Computed values

Sr2Cu2CoAlO7 [#46] | r²SCAN+U | conduction-band effective mass along c: 2.7 mₑ | electron effective mass along the b axis: 2.8 mₑ
Li5PuO6 [C2/m] | r²SCAN+U | minimum Pu–O interatomic distance: 1.96 Å | minimum Li–O interatomic distance: 2.09 Å
Sc4RuIr2 [#166] | DFT-r2SCAN | perceptual lightness L*: 72 | CIELAB red-green coordinate a*: 5 | CIELAB b* (+ yellow, − blue): 4 | C* (CIELAB color): 7
Ca3MgCu [P21/m] | DFT-r2SCAN | C46: 5.6 GPa
Na2NpTiO6 [#99] | DFT-r2SCAN | magnetization M: 0.00 μB/atom
La5Ru2Ag2 [#64] | DFT-r2SCAN | electron occupation of the 4d subshell per silver atom: 9.7 | silver 4d band centre (filled states only, Fermi level at zero): -5.19 eV
CaLa2ZrO6 [R3] | DFT-r2SCAN | electron band mass: 8.70 mₑ
Cr3PtN [#115] | DFT-r2SCAN | density of states at the Fermi level with spin-orbit coupling: 0.75 per eV per atom | cohesive energy including spin-orbit coupling: 4.59 eV atom⁻¹
FrCeS2 [R-3m] | r²SCAN+rVV10 shifted to the HSE06 gap | no(589 nm): 2.12 | n (E ∥ c, λ = 589 nm): 2.05
BiGaSeO6 [#163] | DFT-r2SCAN | n-type DOS effective mass: 0.51 mₑ | effective DOS Nc (T = 300 K): 9.2e+18 cm⁻³ | CB1–CB2 separation: 1.14 eV | effective mass (holes): 0.63 mₑ | valence band DOS mass: 0.98 mₑ | VB effective density of states at 300 K: 2.4e+19 cm⁻³
TiTa3O6 [#148] | r²SCAN+U shifted to the HSE06 gap | calculated absorption onset relative to the band gap: 0.10 eV | direct absorption edge (α = 10 μm⁻¹): 1.73 eV | absorption coefficient at 589 nm from direct transitions: 25 per μm | limiting efficiency of a 0.5-micrometre-thick solar cell based on the direct absorption spectrum: 30.4 %
ScTi2NbN4 [P2/m] | DFT-r2SCAN | 400–700 nm absorption cross section per volume of a sphere in water in the small-particle limit: 45 μm²/μm³ | 700–1350 nm absorption cross section per volume of a sphere in water in the small-particle limit: 2.0 μm²/μm³
Cu2ZrTeSeS [C2/m] | DFT-r2SCAN | volume per atom: 22.9 Å^3/atom
TiNi4Al3 [#123] | DFT-r2SCAN | size of the Ni NMR quadrupolar coupling CQ: 3.81 MHz | highest Ni NQR frequency: 1.91 MHz
LuAg2 [I4/mmm] | DFT-r2SCAN | average Bader volume of Lu: 15.1 Å^3 | average Bader volume of Ag: 22.6 Å^3
C22H20N2O8 [#2] | r²SCAN+rVV10 | electron occupation of the 2p subshell per nitrogen atom: 3.8 | VBM-referenced center of mass of the occupied N 2p partial DOS: -8.21 eV
Zr3CoRu2 [#123] | DFT-r2SCAN | G: 79.2 GPa | elastic modulus: 206 GPa | Poisson's ratio: 0.30 | mass density: 8.66 g/cm3 | bulk modulus: 169 GPa | universal anisotropy index A^U: 0.21
Ti3NbN [#12] | DFT-r2SCAN | volume per atom: 14.5 Å^3/atom
Rb3NdY2S6 [#12] | r²SCAN+rVV10 | energy spacing of the two uppermost valence bands: 0.00 eV
SrTe2O6 [#149] | DFT-r2SCAN | dE_g/dP: 3.3 meV/GPa | calculated change in band gap per unit volumetric strain: -0.25 eV | calculated dE_g^dir/d ln V: 0.40 eV | bulk modulus: 76.1 GPa
La3Mg3PdIn2 [P-62m] | DFT-r2SCAN | volume per atom: 27.3 Å^3/atom
Li8PuO6 [#148] | DFT-r2SCAN | volume per atom: 9.6 Å^3/atom
LaAcO2(O2) [Cm] | r²SCAN shifted to the HSE06 gap | long-wavelength refractive index: 1.93 | ε_inf: 3.72 | refractive index at 589 nm: 1.96 | birefringence in the long-wavelength limit: 0.086 | optical anisotropy Δn (589 nm): 0.093 | Abbe number: 44
Cu2Ni3Se8 [#12] | DFT-r2SCAN | unscreened Drude ħω_p: 2.87 eV | minimum unscreened plasma energy over polarizations: 2.29 eV | energy of the lowest-lying plasmon: 20.02 eV | negative of the ratio of the real to the imaginary part of the permittivity at 633 nm: 0.27 | percentage of solar radiation absorbed by an opaque slab: 41 % | T_lum (film thickness 10 nm): 27 %